Calculated properties

Pt2NiZn (I4/mmm) was studied in r2SCAN meta-GGA, where its E_form equals -0.37 eV atom⁻¹.
Within DFT (PBEsol), a film with its surfaces parallel to the (001) planes of Sc3BiTe2 (thickness t ≈ 12 Å (ordered-cell indices), Se substitution at the outermost Te sites) is found to have an average nearest-neighbor distance of 2.800 Å, a vertical height h between the lowest and highest atoms of 10.32 Å and a shortest interatomic distance between a substituted site and the remainder of the film of 2.686 Å.
Within DFT (PBEsol), lanthanum replacing strontium in Sr3ScRhO6 (R-3c) (sublattice concentration 1/12) is found to have a total spin moment per cell of 1 μB and a max. atomic spin moment m_s of 0.299 μB.
Within DFT (PBEsol), Nb substituting for W in TiV4W (F-43m) (1 in 4) is found to have an energy of substitution of 0.27 eV.
Within vdW-DF3-opt1, Ta4AlC3 MAX phase is found to have a mean density of states in a window of roughly ±0.4 eV centred on E_F of 0.308 states/eV per atom.
Within HSE06 hybrid DFT, a (001)-oriented CuPdBiSe3 surface (P212121) (13.3 Å thick film) is found to have an average nearest-neighbor distance of 2.453 Å, a z_max − z_min of the slab's atomic positions of 11.42 Å and a minimum atomic pair distance r_min of 2.335 Å.
Cd3ZnSTe3 (Amm2) was studied in vdW-DF-cx (remark: doubtful: it includes the strain energy of another functional's geometry), where its E_form equals -0.36 eV atom⁻¹.
Within DFT (PBEsol), Zr6Ni2LiCu3Al6 (P-6) is found to have a mean density of states in a window of roughly ±0.4 eV centred on E_F of 0.602 states/eV per atom and an energy of mixing ΔE_mix (reference states: Zr3NiCu2Al3 and Zr3NiLi2Al3, both in space group P-62m) of 2.480 meV atom⁻¹.
Within HSE06 hybrid DFT, a (11-20)-oriented Na6AsBi surface (P-6m2) (10.5 Å thick film) is found to have a calculated bandgap energy of 0.55 eV.
Within optB88-vdW, iron replacing cobalt (site 3 of 3) in RuCo6 (R-3m) (4.17% Fe doping) is found to have a mean density of states in a window of roughly ±0.4 eV centred on E_F of 1.325 states/eV per atom, a degree of spin polarisation around E_F of -37.08 %, a total spin moment per cell of 35.05 μB and a max. atomic spin moment m_s of 2.487 μB.
A neutral zinc monovacancy (site 4 of 4) in SrCa3Zn8 (P3m1) (36-site supercell) was studied in r2SCAN meta-GGA, where its average outward displacement of the defect's nearest neighbors equals 0.009 Å and its largest atomic shift in the host crystal equals 0.195 Å.
Within r2SCAN meta-GGA, a (010)-oriented Pt5In surface (Cmmm) (11.9 Å thick film) is found to have an average nearest-neighbor distance of 2.768 Å, a z_max − z_min of the slab's atomic positions of 9.876 Å and a minimum atomic pair distance r_min of 2.759 Å.
Within HSE06 hybrid DFT, Mg2Ni10As3P (C2) is found to have a mean density of states in a window of roughly ±0.4 eV centred on E_F of 0.384 states/eV per atom and an energy of mixing ΔE_mix (reference states: MgNi5P2 and MgNi5As2, both in space group Immm) of 2.598 meV atom⁻¹.
Within DFT (PBEsol), Ta5W6Mo (Immm) (remark: without LO-TO splitting) is found to have a highest Γ-point phonon frequency of 229 1/cm.
Within HSEsol, a film with its surfaces parallel to the (0001) planes of AuCu2Sn4 (thickness t ≈ 9 Å (ordered-cell indices), Bi substitution at the outermost Sn sites) is found to have a workfunction of 4.39 eV.
Sr5N2SeS (Cm) was studied in r2SCAN meta-GGA, where its calculated density equals 4.101 g/cm^3, its average nearest-neighbor distance equals 2.661 Å, its a-axis lattice constant equals 14.11 Å, its unit-cell parameter b equals 4.986 Å, its c-axis lattice parameter equals 8.106 Å and its angle between the a and c axes of the conventional cell equals 124.9 °.